{"compound": "Ga₄AlAs₅", "space_group": "No. 82", "method": "PBEsol", "highest Gamma-point phonon wavenumber of the calculated cell [cm-1]": 344.6}
{"compound": "InPdF₃", "space_group": "No. 221", "method": "SevenNet-0 (machine-learned potential)", "highest Gamma-point phonon wavenumber of the calculated cell [cm-1]": 309.7}
{"compound": "In₄Al₂NSbAs₄", "space_group": "No. 6", "method": "r2SCAN", "highest Gamma-point phonon wavenumber of the calculated cell [cm-1]": 492.3, "ΔH_mix relative to In₄Al₂NSb₅ (Pm) and In₄Al₂NAs₅ (Pm) [meV/atom]": 22.46}
{"compound": "V2CrMo2", "space_group": "I4mm", "method": "MACE-MPA-0 (machine-learned potential)", "highest Gamma-point phonon wavenumber of the calculated cell [cm-1]": 309.8, "ΔH_mix relative to V₂Cr₃ (I4/mmm) and V₂Mo₃ (I4/mmm) [meV/atom]": 28.80}
{"compound": "Ca₂TiPtO₆", "space_group": "No. 87", "method": "HSE06", "highest Gamma-point phonon wavenumber of the calculated cell [cm-1]": 849.5}
{"compound": "CsKGe₂F₆", "space_group": "No. 6", "method": "r2SCAN", "highest Gamma-point phonon wavenumber of the calculated cell [cm-1]": 566.3, "ΔH_mix relative to KGeF₃ (P21/m) and CsGeF₃ (P21/m) [meV/atom]": 13.60}
{"compound": "Sr₄SiGeO₈", "space_group": "No. 22", "method": "r²SCAN+D3(BJ)-ATM", "highest Gamma-point phonon wavenumber of the calculated cell [cm-1]": 888.4, "ΔH_mix relative to Sr₂GeO₄ (Fddd) and Sr₂SiO₄ (Fddd) [meV/atom]": 3.532}
{"compound": "KNaTeCl₆", "space_group": "No. 149", "method": "r2SCAN", "highest Gamma-point phonon wavenumber of the calculated cell [cm-1]": 277.9}
{"compound": "Ag2CoSnS4", "space_group": "I-42m", "system": "-0.8% biaxial strain in the (100) plane", "method": "SevenNet-l3i5 (machine-learned potential)", "highest Gamma-point phonon wavenumber of the calculated cell [cm-1]": 283.6, "energy relative to the unstrained structure [meV/atom]": 0.372, "average in-plane stress (tensile positive) [GPa]": -0.318}
{"compound": "L12 Pt₃Cu", "space_group": "No. 221", "method": "r2SCAN", "highest Gamma-point phonon wavenumber of the calculated cell [cm-1]": 223.1}
{"compound": "RbCsZn₂AsP", "space_group": "No. 12", "method": "HSE06", "highest Gamma-point phonon wavenumber of the calculated cell [cm-1]": 315.5, "ΔH_mix relative to RbCsZn₂P₂ (P3̄m1) and RbCsZn₂As₂ (P3̄m1) [meV/atom]": 1.886}
{"compound": "TaW₄Mo", "space_group": "No. 6", "method": "PET-OMAD-S (machine-learned potential)", "highest Gamma-point phonon wavenumber of the calculated cell [cm-1]": 252.0}
{"compound": "BaAgGe₃", "space_group": "No. 42", "method": "PET-OMAD-S (machine-learned potential)", "highest Gamma-point phonon wavenumber of the calculated cell [cm-1]": 194.2}
{"compound": "Cr", "space_group": "No. 229", "method": "LDA", "highest Gamma-point phonon wavenumber of the calculated cell [cm-1]": 306.1, "isotropic Poisson ratio (VRH)": 0.301, "longitudinal wave velocity of the polycrystalline aggregate [km/s]": 7.812, "transverse elastic wave velocity in the polycrystal [km/s]": 4.168, "Debye temperature from elastic constants [K]": 626.0, "experimental value": "Poisson's ratio 0.21 (bcc), longitudinal speed of sound 6.61 km/s, transverse speed of sound 4.03 km/s (isotropic), Debye temperature 630 K (low-temperature value)"}
{"compound": "CdO", "space_group": "No. 216", "method": "r2SCAN", "highest Gamma-point phonon wavenumber of the calculated cell [cm-1]": 467.4}
{"compound": "Zn₂Sn₂BiP₂As", "space_group": "No. 5", "method": "LDA", "highest Gamma-point phonon wavenumber of the calculated cell [cm-1]": 318.0}